When the Zn4Ca5Ge(110) surface [P4/mmm] (7.6 Å film) is calculated with PBEsol, the density of electronic states g(E) within roughly 0.2 eV on either side of the Fermi level is 0.735 states/eV per atom. We ran PBEsol on a Zn dopant on a Mg site (site 1 of 2) in Sc9Mg3O2 [P-3m1] (1 in 6) and found that its substitution energy E_sub is -0.7 eV. When a Ti dopant on a Zr site (next to 8 In, 1 Mg and 3 Zr) in In6Zr5Mg [P-1] (1 in 10) is calculated with r²SCAN+SOC, the density of electronic states g(E) within roughly 0.4 eV on either side of the Fermi level is 0.569 states/eV per atom. When the (010) surface of La3As2S [Immm] (9.0 Å film) is calculated with HSE06, the density of electronic states g(E) within roughly 0.2 eV on either side of the Fermi level is 0.232 states/eV per atom.